compound, symmetry, method, ΔH_f [eV per atom]
Mn2PdAu5, Pbam, DFT (r2SCAN), -0.3
orthorhombic Zn2Rh, "Pnma, #62", DFT (r2SCAN), -0.4
tetragonal CuPd3Ca2Si4, "P-4m2, #115", DFT (r2SCAN), -0.7
monoclinic Rb2Sb4S7, "P2_1/c, #14", r2SCAN+rVV10, -0.7
orthorhombic SnRh4As3, "Imm2, #44", DFT (r2SCAN), -0.5
C16H11NOS, Cc, r2SCAN+rVV10, 0.0
monoclinic Fe3PuB4O12, "C2, #5", r2SCAN+U, -2.4
UNiSb2, P4/nmm, DFT (r2SCAN), -0.5